DFT results

With HSE06 hybrid DFT, we obtain for AlGa₂In₂As₃P₂ (space group Cm, No. 8) (remark: doubtful: it includes the strain energy of another functional's geometry) an excess enthalpy over a mechanical mixture of Imm2 In₂Ga₂AlP₅ and Imm2 In₂Ga₂AlAs₅ of 7.251 meV per atom. With HSE06 hybrid DFT, we obtain for AlGa₂In₂As₄P (space group Cm, No. 8) (remark: doubtful: it includes the strain energy of another functional's geometry) an excess enthalpy over a mechanical mixture of Imm2 In₂Ga₂AlP₅ and Imm2 In₂Ga₂AlAs₅ of 7.923 meV per atom.